DFT results

- bare (110) face of molybdenum, MoF6 adsorbed, lateral cell area: 1.12 nm²: transition-state theory on optB88-vdW//r2SCAN+rVV10 (remark: not checked against measurements) Arrhenius parameter E_a of molecular desorption at 250 °C 2.71 eV, log10(k_des/s⁻¹) for molecular desorption at 150 °C -16.3, log10(k_des/s⁻¹) for molecular desorption at 250 °C -10.0, log10(k_des/s⁻¹) for molecular desorption at 350 °C -5.9, log10(k_des/s⁻¹) for molecular desorption at 450 °C -2.9
- hydrolysis of the Si–C bond of SiF3-CH3 (a low-k organosilicate cluster model) in aqueous solution, microsolvated by 4 additional waters, in pure water, associative channel: r2SCAN-D4/SMD//B3LYP-D4 (remark: this method missed its lab check) effective activation Gibbs energy at 25 °C (maximum rise above the lowest preceding minimum, reactants included) 131.9 kJ mol⁻¹, per-bond log10 TST rate (rate in s⁻¹) in water alone at T = 25 °C -10.3
- gaseous Mo(CO)(NH3)⁺, sextet, cation of: ammine(carbonyl)molybdenum: ωB97X-D3(BJ) distance between Mo and C 2.183 Å, distance between Mo and N 2.266 Å, bond angle ∠(C–Mo–N) 180 degrees
- the gas-phase abstraction PtCl2(CO)2 + SiH3 → PtCl(CO)2 + SiH3Cl: ωB97M-V//ωB97X-D3(BJ) (remark: this method missed its lab check on transition metals' reaction enthalpies; strong spin-orbit coupling is left out) reaction enthalpy ΔH_r (298 K) -141.8 kJ mol⁻¹, ΔG_r at 1 bar and 100 °C -151.2 kJ mol⁻¹, ΔG_r at 1 bar and 200 °C -153.5 kJ mol⁻¹, ΔG_r at 1 bar and 300 °C -155.7 kJ mol⁻¹, ΔG_r at 1 bar and 400 °C -157.8 kJ mol⁻¹
- amorphous phase of In-Ga-Zn-O with 2:1:2 cation stoichiometry, O atom (bonded to 2 Ga and 1 Zn; 3.21 Å from the defect) at an O vacancy (charge 0; the missing O was bonded to 1 In, 1 Ga and 2 Zn; nearest metals Zn at 1.6 Å, Ga at 1.8 Å, Zn at 1.8 Å, In at 2.9 Å and Zn at 3.4 Å): LAK on r2SCAN geometries (remark: such values missed their lab check; a learned potential made the glass) oxygen-17 quadrupolar coupling C_Q 5.31 MHz
- 4H-silicon carbide in P63mc, point defect Ga_C, substitutional site 2b, coordination number 4 with Si ligands, mean bond length at the site 1.88 Å: DD-RSH-CAM (remark: this method missed its lab check on levels) FWHM at room temperature of the luminescence from hole capture by a centre of charge -1 0.43 eV
- interface model of orthorhombic Hf0.5Zr0.5O2(100) on a-SiO2, O atom (bonded to 2 Zr at 2.06 to 2.23 Å and 2 Hf at 2.26 to 2.35 Å; 2.2 Å from the defect's centre; 2.4 Å into the orthorhombic Hf0.5Zr0.5O2 from the interface) at an O vacancy (charge +1; spin moment 1 μB; 3.0 Å into the orthorhombic Hf0.5Zr0.5O2 from the interface) in a stack: PBEsol ΔSCF on HSE06 geometries (remark: atoms' shifts narrowly missed their lab check; one small model of the interface; the alloy is an ordered stand-in) initial-state contribution to the O 1s core-level shift relative to the same atom without the defect 0.29 eV, final-state relaxation contribution to the O 1s BE shift vs. the same atom with no defect -0.15 eV
- the gas-phase dissociative ionization e⁻ + MoO(NH2) → MoO⁺ + NH2 + 2 e⁻: PBE0-D3(BJ)//ωB97X-D3(BJ) (remark: not checked against measurements; a ground state's spin is unsure) 0 K thermochemical threshold energy 11.54 eV
- P-doped amorphous SiO2 (PSG) with eight Si atoms for every P atom (simulation cell Si32P4O74), reaction P-O + NH3 → P-NH2 + H-O of one molecule with one P-O bond, attack at P 4-fold coordinated by O, leaving O linked to 1 P and 1 Si with a 147° bond angle, one 1.58 Å bond chosen for low product energy: r2SCAN on r2SCAN+rVV10 geometries (remark: barely checked against measurements; the glass is a bond-switching model; other bonds change too; probably about 0.2 eV too low, to judge by coupled cluster on molecules; the highest of 2 saddles; the H passes by way of another atom; includes the molecule's move from another atom, where it may react more easily; a higher saddle may lie on the way) ΔE‡ relative to the molecule's lowest minimum beside the bond 1.63 eV
- hydroxylated (-111) surface of monoclinic ZrO2 with 4.5 bridging OH groups per nm², surface Zr atom (bonded to 6 O, and to S of the adsorbate; 1.7 Å below the adsorbate-free surface's top heavy atom) beside reacted EtSH (split into C2H5S (on Zr) and H (on O)), θ = 0.75 nm⁻²: r2SCAN ΔSCF on r2SCAN+rVV10 geometries (remark: its lab check passed, but had no case like this; its calibration, in a metal, may not carry over; other products may be lower; less sure for a transition metal in a compound) Zr 3d5/2 core-electron binding energy (CEBE) from the adsorbate-free substrate's vacuum level on a scale anchored to one measured line 185.89 eV
- osmium in P63/mmc, Sn replacing Os at the I_2 fault, (0001) plane,: DFT (r2SCAN) (remark: not checked against measurements; the reference site may not be converged) segregation energy at the site closest to the fault plane (negative = bound) -1.011 eV
- TiHF3 adsorbed on Al-terminated γ-TiAl(110): RPBE//rev-vdW-DF2 (remark: the same calculation in rev-vdW-DF2 missed its lab check) formation energy referenced to solid Ti and gas-phase HF and H2 -5.71 eV
- amorphous phase of In-Ga-Zn-O with 3:1:2 cation stoichiometry, O atom (of a hydroxyl; neighbours Zn at 2.02 Å (which has 4 O), In at 2.13 Å (5 O), In at 2.38 Å (5 O); H at 0.970 Å; 0.97 Å from the defect) at interstitial H (charge +1; as a hydroxyl; nearest metals Zn at 2.5 Å, In at 2.5 Å, Zn at 2.7 Å, In at 2.8 Å and Ga at 3.5 Å): DFT (r2SCAN) (remark: such values missed their lab check; a learned potential made the glass; includes a lasting rearrangement of the glass) oxygen-17 quadrupolar coupling C_Q -6.02 MHz, asymmetry parameter of the nuclear quadrupole interaction 0.59
- yttrium-doped wurtzite GaN (50% of cation sites), fully relaxed, single Ga24Y24N48 SQS: DFT (r2SCAN) (remark: not checked against measurements) longitudinal acoustic velocity along c (open circuit) 6.12 km/s
- polar orthorhombic (Pca21) Hf0.5Zr0.5O2 with Y on 6.25% of the cation sites, Ti on 3.12% of the cation sites and compensating vacancies on 1.56% of the O sites, stress-free, one quasi-random Zr15Hf14Y2TiO63 cell, single domain, axis 1 the long one and 3 along the polarization as counted from fluorite: r2SCAN+rVV10 (remark: not checked against measurements) e33 -1.25 C/m², e31 -1.41 C/m², e32 -1.48 C/m², e15 -0.15 C/m², e24 0.73 C/m²
- SiO2 on Si(001) (model 3), Si atom (bonded to 1 F at 1.61 Å and 3 Si at 2.36 to 2.42 Å; bonded to the added F; 0.8 Å into the Si from the interface) at a Si dangling bond (backed by three Si) with added F (charge 0; 0.1 Å into the Si from the interface) in a stack: HSE06 ΔSCF (remark: atoms' shifts narrowly missed their lab check; one small model of the interface; the frozen core made Si's shifts 12% too large in test molecules) Si 2p binding energy minus its mean over interior atoms of the silicon without the defect 1.24 eV
- HF2⁻-induced rupture of the Si–H bond of Si(OH)3-H in aqueous media, extra explicit waters: 3, etchant: 1 M, mechanism: associative: r2SCAN-D4/SMD//B3LYP-D4 (remark: this method missed its lab check) ΔG of the reactant complex vs. separated reactants (25 °C) -3.6 kJ mol⁻¹, Gibbs energy of activation for TS1 measured from the separated reactants (Si-F formation and H transfer, 25 °C) 35.3 kJ mol⁻¹, G_rel of the intermediate (adduct, 25 °C, separated reactants as reference) 19.5 kJ mol⁻¹, Gibbs free energy of TS2 (Si–H bond cleavage with H transfer) relative to the separated reactants at 25 °C 37.0 kJ mol⁻¹, Gibbs free energy change from the separated reactants to the product complex at 25 °C -100.8 kJ mol⁻¹
- gaseous GeCl3SiClF2: ωB97X-D3(BJ) permanent electric dipole moment (μ) 0.92 D
- the reaction acac* + HI* → Hacac* + I* on Co(0001), Hacac: acetylacetone (enol), acac: acetylacetonate: RPBE//rev-vdW-DF2 (remark: no saddle, as the path falls straight to the products) barrier along the proposed path, relative to the separately adsorbed reactants 0.27 eV
- hcp Ru(0001) roughened by a half-monolayer strip of its own atoms between two straight steps, distance between step edges ≈ 14.1 Å, surface repeat unit of 76 Å²: DFT (r2SCAN) (remark: not checked against measurements) share of surface-reflected electrons that conserve k∥ 0.31, interband reflection fraction for electrons 0.34
- gaseous Si2H5, name: disilanyl radical: ωB97M-V//ωB97X-D3(BJ) Si 3p AO contribution to the excess-electron MO (optimized anion) 72 %, Si 3s AO contribution to the excess-electron MO (optimized anion) 19 %, H 1s AO contribution to the excess-electron MO (optimized anion) 7 %, RMS radius of the excess-electron orbital in the relaxed anion 1.9 Å
- TiCl4 adsorbed on chlorinated α-Al2O3(0001), with 5.1 terminal Cl and 5.1 bridging OH per nm², coverage 0.73 per nm², intact: ωB97M-V//r2SCAN+rVV10 (remark: not checked against measurements) ΔE_ads (negative means binding) -0.28 eV
- Al-doped, O-deficient tetragonal ZrO2 (P42/nmc) with Al on 6.25% of cation sites and compensating vacancies on 1.56% of O sites, on a (001) polar-phase template at +1% epitaxial strain, in its own energetically favored orientation, one Zr30Al2O63 quasirandom configuration: r2SCAN+rVV10 (remark: this method missed its lab check; the tetragonal cell is distorted, and is tetragonal only on average; functionals disagree widely) orientationally averaged static dielectric constant, clamped cell 30.6, out-of-plane static dielectric constant (constant strain, c axis in plane) 36.9, lowest principal static κ at fixed strain 18.8, intermediate principal value of the clamped static dielectric tensor 35.4, maximum principal static dielectric constant, strain-clamped 37.5
- diamond cubic silicon in Fd-3m, Pt_Si–B_Si, charge 0, spin 1/2, about C3v symmetry, nucleus: Pt with 1 B at 2.16 Å and 3 Si at 2.38 Å, part of the defect, 2.16 Å from the atom with the most spin: r2SCAN on HSE06 geometries net spin within the atom's Voronoi cell 0.131 electrons